Within rev-vdW-DF2//r2SCAN+rVV10, the reaction HF(g) → HF(surface, split or whole) on rearranged form of amorphous SiO2 with free OH, after adsorbing 0.7 HF per nm² (1.45 nm² cell) (remark: not checked against measurements; a rebuilt layer, which a real surface needn't reach; its edge-sharing tetrahedra may be unusually reactive; one patch of a glass that a learned potential made) is found to have an integral reaction energy at this coverage, averaged from zero coverage of -2.14 eV.
Within rev-vdW-DF2//r2SCAN+rVV10, the reaction 1/2 S2(g) → S(surface) on Ni(100) + 4.2 S/nm² (adsorbed on the bare surface) (0.96 nm² cell) (remark: r2SCAN+rVV10 missed its lab check; its electronic state is in doubt) is found to have an integral reaction energy at this coverage, averaged from zero coverage of -3.55 eV and a coverage-averaged reaction energy, 1.0 nm⁻² → this coverage of -3.54 eV.
Within (RPA+rSE)@PBEsol//r2SCAN+rVV10, the reaction NH2(surface) + HCl(g) → Cl(surface) + NH3(g) on AlN(10-10), with one NH2 on each top Al and one H on each top N, after replacing 4.3 NH2 per nm² by Cl (0.93 nm² cell) (remark: not checked against measurements) is found to have an integral reaction energy at this coverage, averaged from zero coverage of -0.98 eV.
Within r2SCAN+rVV10, the reaction OH(surface) + HBr(g) → Br(surface) + H2O(g) on (0001) surface of GaN, three quarters of its topmost gallium atoms capped by OH and the remainder by H₂O, after exchanging 2.9 OH per square nanometer for bromine (1.05 nm² cell) (remark: not checked against measurements; a rebuilt layer, which a real surface needn't reach; the polar slab has an unscreened field; the starting surface has a lower form) is found to have an integral reaction energy at this coverage, averaged from zero coverage of -0.63 eV and a coverage-averaged reaction energy, 1.0 nm⁻² → this coverage of -0.56 eV.
The reaction O(surface) + 2 HCl(g) → 2 Cl(surface) + H2O(g) on clean rutile SnO₂(110) surface after O → 2 Cl exchange at 3.1 O sites per nm² (1.29 nm² cell) was studied in RPA@PBEsol//r2SCAN+rVV10 (remark: not checked against measurements; sensitive to the slab's thickness), where its integral reaction energy at this coverage, averaged from zero coverage equals -1.84 eV.
Within HSE06//r2SCAN+rVV10, the reaction 1/2 Br2(g) → Br(surface) on initially bare Si0.5Ge0.5(100), with buckled dimers (p(2×2)), after adsorbing 13.1 Br per nm² (1.23 nm² cell) (remark: r2SCAN+rVV10 missed its lab check on metals; a rebuilt layer, which a real surface needn't reach; one random arrangement of the alloy) is found to have an integral reaction energy at this coverage, averaged from zero coverage of -1.40 eV and a coverage-averaged reaction energy, 9.8 nm⁻² → this coverage of -1.12 eV.
The reaction HF(g) → F(surface) + 1/2 H2(g) on Ru(0001), with a quarter layer of O in hcp hollows (2×2), after adsorbing 4.0 F per nm² (1.01 nm² cell) was studied in RPBE//r2SCAN+rVV10 (remark: r2SCAN+rVV10 missed its lab check), where its integral reaction energy at this coverage, averaged from zero coverage equals 0.04 eV.
Within r2SCAN+rVV10, the reaction O(surface) + H2S(g) → S(surface) + H2O(g) on S-substituted monoclinic HfO₂(1̄11) (0.8 O/nm² replaced, initially bare surface) (1.31 nm² cell) (remark: not checked against measurements) is found to have an integral reaction energy at this coverage, averaged from zero coverage of -0.47 eV.
The reaction O(surface) + 2 HF(g) → 2 F(surface) + H2O(g) on originally adsorbate-free bixbyite In₂O₃(111) following oxygen-to-fluorine exchange (5.1 O removed per nm², 2 F added per O removed) (1.78 nm² cell) was studied in HSE06//r2SCAN+rVV10 (remark: not checked against measurements; a rebuilt layer, which a real surface needn't reach), where its integral reaction energy at this coverage, averaged from zero coverage equals -1.42 eV and its coverage-averaged reaction energy, 3.4 nm⁻² → this coverage equals -1.07 eV.
Within HSE06//r2SCAN+rVV10, the reaction HF(g) → HF(surface, split or whole) on silicon (100)-(2×1) with a single hydrogen on each dimer atom, after adsorbing 2.5 HF per square nanometre (1.18 nm² cell) (remark: r2SCAN+rVV10 missed its lab check on metals; a rebuilt layer, which a real surface needn't reach) is found to have an integral reaction energy at this coverage, averaged from zero coverage of -1.07 eV and a coverage-averaged reaction energy, 1.7 nm⁻² → this coverage of -0.92 eV.
Within HSE06//r2SCAN+rVV10, the reaction O(surface) + F2(g) → 2 F(surface) + 1/2 O2(g) on rearranged form of fluorinated monoclinic ZrO2(-111), with F, after replacing 1.5 O per nm² by 2 F each (1.33 nm² cell) (remark: not checked against measurements; a rebuilt layer, which a real surface needn't reach) is found to have an integral reaction energy at this coverage, averaged from zero coverage of -4.47 eV.
The reaction HF(g) → F(surface) + 1/2 H2(g) on Cu(110) + 8.4 F/nm² (adsorbed on the bare surface) (0.72 nm² cell) was studied in rev-vdW-DF2//r2SCAN+rVV10 (remark: r2SCAN+rVV10 missed its lab check), where its integral reaction energy at this coverage, averaged from zero coverage equals -0.20 eV.
Within RPBE//r2SCAN+rVV10, the reaction OH(surface) + HCl(g) → Cl(surface) + H2O(g) on hydroxylated (0001) surface of wurtzite ZnO with 5.6 nm⁻² bridging OH, after Cl-for-OH exchange of 3.7 nm⁻² (1.08 nm² cell) (remark: not checked against measurements; the polar slab has an unscreened field) is found to have an integral reaction energy at this coverage, averaged from zero coverage of -0.99 eV and a coverage-averaged reaction energy, 1.9 nm⁻² → this coverage of -0.91 eV.
The reaction O(surface) + 2 HF(g) → 2 F(surface) + H2O(g) on initially clean a-InGaZnO₄ after O → 2 F exchange at 0.9 O sites per nm² (1.16 nm² cell) was studied in (RPA+rSE)@PBEsol//r2SCAN+rVV10 (remark: not checked against measurements; one patch of a glass that a learned potential made), where its integral reaction energy at this coverage, averaged from zero coverage equals -2.13 eV.
The reaction HCl(g) → Cl(surface) + 1/2 H2(g) on Al(111) + 7.3 Cl/nm² (adsorbed on the bare surface) (0.83 nm² cell) was studied in RPBE//r2SCAN+rVV10 (remark: r2SCAN+rVV10 missed its lab check; a rebuilt layer, which a real surface needn't reach), where its integral reaction energy at this coverage, averaged from zero coverage equals -0.99 eV.
The reaction Cl(g) → Cl(surface) on Ag(111) + 6.9 Cl/nm² (adsorbed on the bare surface) (0.86 nm² cell) was studied in RPBE//r2SCAN+rVV10 (remark: r2SCAN+rVV10 missed its lab check), where its integral reaction energy at this coverage, averaged from zero coverage equals -2.31 eV.
The reaction 1/2 F2(g) → F(surface) on initially bare NiAl(110), after adsorbing 13.0 F per nm² (0.92 nm² cell) was studied in rev-vdW-DF2//r2SCAN+rVV10 (remark: r2SCAN+rVV10 missed its lab check; a rebuilt layer, which a real surface needn't reach), where its integral reaction energy at this coverage, averaged from zero coverage equals -4.27 eV and its coverage-averaged reaction energy, 8.7 nm⁻² → this coverage equals -4.45 eV.
Within HSE06//r2SCAN+rVV10, the reaction OH(surface) + HCl(g) → Cl(surface) + H2O(g) on β-Si₃N₄(0001) with surface densities of 6.0 nm⁻² OH and 6.0 nm⁻² NH, following replacement of 2.0 nm⁻² OH with Cl (1.50 nm² cell) (remark: not checked against measurements; the starting surface has a lower form) is found to have an integral reaction energy at this coverage, averaged from zero coverage of 0.26 eV and a coverage-averaged reaction energy, 0.7 nm⁻² → this coverage of 0.24 eV.
Within rev-vdW-DF2//r2SCAN+rVV10, the reaction OH(surface) + 1/2 Cl2(g) → Cl(surface) + 1/2 O2(g) + 1/2 H2(g) on rearranged form of hydroxylated hexagonal La2O3(0001), with OH, after replacing 10.0 OH per nm² by Cl (1.20 nm² cell) (remark: not checked against measurements; a rebuilt layer, which a real surface needn't reach) is found to have an integral reaction energy at this coverage, averaged from zero coverage of 0.90 eV.
Within RPBE//r2SCAN+rVV10, the reaction 1/2 H2(g) → H(surface) on H/InP(110) with 4.1 H atoms nm⁻² adsorbed on the originally clean surface (1.47 nm² cell) (remark: r2SCAN+rVV10 missed its lab check on metals) is found to have an integral reaction energy at this coverage, averaged from zero coverage of -0.06 eV and a coverage-averaged reaction energy, 2.7 nm⁻² → this coverage of -0.11 eV.
The reaction HF(g) → HF(surface, split or whole) on rearranged form of fluorinated rutile TiO2(110), with terminal F and bridging F, after adsorbing 3.5 HF per nm² (1.15 nm² cell) was studied in RPBE//r2SCAN+rVV10 (remark: not checked against measurements; a rebuilt layer, which a real surface needn't reach; sensitive to the slab's thickness), where its integral reaction energy at this coverage, averaged from zero coverage equals -0.52 eV and its coverage-averaged reaction energy, 1.7 nm⁻² → this coverage equals -0.50 eV.
The reaction NH3(g) → N(surface) + 3/2 H2(g) on N/RuAl(110) with 8.0 N atoms nm⁻² adsorbed on the originally clean surface (1.00 nm² cell) was studied in r2SCAN+rVV10 (remark: this method missed its lab check; r2SCAN+rVV10's magnetism here may be an artefact; this coverage is unstable against its neighbours, or a lower structure was missed), where its integral reaction energy at this coverage, averaged from zero coverage equals 0.50 eV.
The reaction HCl(g) → Cl(surface) + 1/2 H2(g) on Cl/GaAs(110) with 1.5 Cl atoms nm⁻² adsorbed on the originally clean surface (1.35 nm² cell) was studied in HSE06//r2SCAN+rVV10 (remark: r2SCAN+rVV10 missed its lab check on metals), where its integral reaction energy at this coverage, averaged from zero coverage equals -0.49 eV.
Within RPBE//r2SCAN+rVV10, the reaction N(surface) + H2O(g) + 1/2 H2(g) → O(surface) + NH3(g) on initially bare cubic TaN(100), after replacing 2.6 N per nm² by O (0.77 nm² cell) (remark: not checked against measurements; a rebuilt layer, which a real surface needn't reach; r2SCAN+rVV10's magnetism here may be an artefact; the starting surface has a lower form) is found to have an integral reaction energy at this coverage, averaged from zero coverage of -1.68 eV and a coverage-averaged reaction energy, 1.3 nm⁻² → this coverage of -1.85 eV.